Simulation summary

Q: What does HSE06 ΔSCF on r2SCAN+rVV10 geometries give for a C atom (in C6H16HfN2; bonded to 3 H and N; one of 2 alike) of the adsorbed product of the step O-H* + O-Hf(NEtMe)3* → (O)2Hf(NEtMe)2* + HNEtMe (earlier: Hf(NEtMe)4 binds at O-H and loses NEtMe as HNEtMe) on amorphous Ta₂O₅ bearing 4.7 OH groups per square nanometer (adsorbate coverage of 0.79 per nm²) (remark: not checked against measurements; one small patch, and a learned potential made the glass; the surface is metastable, as it has a lower form; the product may have lower forms)?
A: The core-level C 1s binding-energy shift (relative to C bonded to 3 H and N in gaseous Hf(NEtMe)4, a mean over 4 such atoms) is -0.42 eV.

Task: estimate the harmonic transition-state theory on rev-vdW-DF2 result for the dissociation of adsorbed HCHO into adsorbed CH₂ and O on C₂H₅-precovered Ru(0001) (5.9 C₂H₅ per nm²) (lateral cell area: 1.02 nm²) (remark: this method missed its lab check on clean surfaces' barriers; the layer rearranges into a higher form than its reference, and a lower one may exist).
Answer: log10 of the backward rate constant in s⁻¹ (300 °C, per site at unit coverages) -4.4